{"formula": "the reaction CH3CH(CH3)OH* → CH3C(CH3)OH* + H* on Ru(0001) precovered with 1.9 chd per nm²", "case": "1.59 nm² cell, chd: 1,3-cyclohexadiene", "xc": "RPBE//rev-vdW-DF2", "remark": "any barrier to entering the layer is left out", "energy of the transition state relative to the gas-phase reactant [eV]": 1.47}
{"formula": "HfO₂:Y (Pca2₁, 12.5% cation-site substitution, 3.12% of O sites vacant for charge balance)", "case": "polar-phase (111) in-plane lattice, ε_∥ = 0%, this phase in its lowest-energy epitaxial orientation, single quasirandom Hf₂₈Y₄O₆₂ supercell", "xc": "DFT (LDA)", "remark": "not checked against measurements", "computed band gap (counting any defect levels) [eV]": 3.83}
{"formula": "Si dangling bond with three N back-bonds plus an added S atom near the interface between SiO₂ and Si₃N₄", "case": "d_int = 6.8 Å (in a-Si₃N₄, from interface #1)", "xc": "DFT-r2SCAN", "remark": "one site in one model; one charge is only metastable; the glass itself may hold the carrier; a lower structure may be missing; the passivant also bonds to other atoms; its rebonding leaves an atom further out short of a bond; the same calculation in HSE06 missed its lab check", "transition level above valence band of amorphous Si3N4 (+2/+1) [eV]": -0.72}
{"formula": "indium zinc oxide (amorphous, 2 In per 1 Zn)", "case": "O atom (bonded to 3 In and 1 Zn; to 2 In and 1 Zn without the defect; 2.67 Å from the defect) at interstitial H (charge -1; as H on metal; nearest metals In at 2.0 Å, In at 2.1 Å, In at 2.8 Å, In at 3.0 Å and Zn at 3.0 Å)", "xc": "LAK on r2SCAN geometries", "remark": "such values missed their lab check; a learned potential made the glass; usually not the lowest form at this charge; includes a lasting rearrangement of the glass", "quadrupole coupling C_Q of ¹⁷O [MHz]": -3.25}
{"formula": "GaAs", "case": "N_As–Si_Ga center, charge-state-specific ground-state geometry", "xc": "DFT-HSE06", "remark": "the pair may not be bound", "transition level above the valence band top at a hydrostatic volume change of -1.5% (+1/-1) [eV]": 1.185, "transition level above the valence band top at a hydrostatic volume change of +1.5% (+1/-1) [eV]": 1.136, "transition level above the valence band top at -2% biaxial strain in the (001) plane in the most favourable orientation (+1/-1) [eV]": 1.057, "transition level above the valence band top at -1% strain under uniaxial stress along [110] in the most favourable orientation (+1/-1) [eV]": 1.082, "transition level above the valence band top at +1% strain under uniaxial stress along [110] in the most favourable orientation (+1/-1) [eV]": 1.076}
{"formula": "amorphous Ga-Zn oxide (Ga:Zn = 1:1)", "case": "Zn atom (bonded to 4 O; 3.83 Å from the defect) at an O vacancy (charge 0; the missing O was bonded to 2 Ga and 1 Zn; nearest metals Ga at 1.5 Å, Ga at 1.7 Å, Ga at 3.5 Å, Ga at 3.6 Å and Zn at 3.6 Å)", "xc": "HSE06 on r2SCAN geometries", "remark": "such values missed their lab check; a learned potential made the glass; includes a lasting rearrangement of the glass", "quadrupole coupling C_Q of ⁶⁷Zn [MHz]": 18.8}
{"formula": "free-standing α-Ga₂O₃ in the corundum structure (R-3c, (11-20) slab, thickness = 10 cation layers)", "case": "hkl relative to a 5.0 Å × 5.0 Å × 13.4 Å cell, unpassivated", "xc": "r2SCAN+rVV10", "remark": "not checked against measurements", "mean bond length of O bound to 2 cations (at the surface) [Å]": 1.81, "mean Bader charge of O bound to 2 cations (at the surface) [e]": -1.23, "mean bond length of O bound to 3 cations (at the surface) [Å]": 1.97, "mean Bader charge of O bound to 3 cations (at the surface) [e]": -1.26, "mean bond length of O bound to 4 cations (at the surface) [Å]": 2.05, "mean Bader charge of O bound to 4 cations (at the surface) [e]": -1.30}
{"formula": "1T-HfS2", "sg": "P-3m1", "case": "Gd on Hf's site", "xc": "r2SCAN+rVV10 with HSE06 band edges", "remark": "this method missed its lab check", "highest stable charge [e]": 0.00, "lowest stable charge [e]": -1}
{"formula": "TiSi₂", "sg": "Cmcm", "case": "Pt diffusing by the vacancy mechanism, replacing titanium, paired with a titanium vacancy, with a < c < b", "xc": "DFT-r2SCAN", "remark": "not checked against measurements; activation energies built on it missed their lab check", "migration barrier (along [001]) [eV]": 4.03, "upper bound on the migration barrier (in all three dimensions) [eV]": 5.87, "top of the highest hop in which the guest moves (above the lowest guest-vacancy pair) [eV]": 4.03}
{"formula": "intermediate in the gas-phase ligand metathesis NbHF₄ + BH₃ → NbH₂F₃ + BH₂F", "case": "in the singlet state, with the new bonds and those yet to be cleaved", "xc": "ωB97X-D3(BJ)", "entropy at 298 K and 1 bar relative to the separated reactants [J/(mol K)]": -148.9, "Nb-B distance (additional bond between the two reactants) [Å]": 2.57, "Nb-B Mayer bond order (additional bond between the two reactants)": 0.24, "total Hirshfeld charge on the first reactant's atoms [e]": 0.12}
{"formula": "a bilayer of boron phosphide on WSSe (Se-W-S from the bottom) midway between AbA Bc and AbA Ca stacking", "case": "sites lettered from the bottom, anions in capitals, strained to a common lattice", "xc": "rev-vdW-DF2", "remark": "not checked against measurements; sensitive to the choice of valence shells", "energy relative to AbA Bc stacking [meV per unit cell]": 27.07, "interlayer spacing between the facing atomic planes [Å]": 3.447}
{"formula": "Ag solute at the coincidence interface between Ru(0001) and Ti(0001)", "case": "1 solute per 1.01 nm², 16:13 surface unit cell match, twist angle 13.9°, Ti strain 2.2% and 2.2%", "xc": "DFT-PBEsol", "remark": "not checked against measurements; an idealized interface, with no sites tried inside the Ti; a lower structure may exist", "segregation energy from a substitutional site in bulk Ru (negative if bound) (most stable site) [eV]": -0.81}